Simulation summary

## Sc2BeSi3 (P6/mmm)
r2SCAN results
net magnetization: 0.0 Bohr magnetons per atom

## Tl2CaS2 (R-3m)
r2SCAN+rVV10 results
net magnetization: 0.0 Bohr magnetons per atom

## Na2TaH6 (P-62m)
r2SCAN results
net magnetization: 0.0 Bohr magnetons per atom

## LiRu2Ir2Pd (P4/mmm)
r2SCAN results
net magnetization: 0.0 Bohr magnetons per atom

## Pb5Bi2Te8 (C2/m)
r2SCAN+rVV10 results
net magnetization: 0.0 Bohr magnetons per atom

## Lu2ZrS5 (C2/c)
r2SCAN+rVV10 results
net magnetization: 0.0 Bohr magnetons per atom

## Hf4Sb3Te5 (Pmm2)
r2SCAN results
net magnetization: 0.0 Bohr magnetons per atom

## Sc2NSe (P63/mmc)
r2SCAN results
net magnetization: 0.0 Bohr magnetons per atom

## Ta2Zn3Al14Ge (I4/mmm)
r2SCAN results
net magnetization: 0.0 Bohr magnetons per atom

## silver tetrathioarsenate (Pmn21)
r2SCAN results
net magnetization: 0.0 Bohr magnetons per atom

## Hf4InGaC2 (R3m)
r2SCAN results
net magnetization: 0.0 Bohr magnetons per atom

## Th2Ir3Al (R-3m)
r2SCAN results
net magnetization: 0.0 Bohr magnetons per atom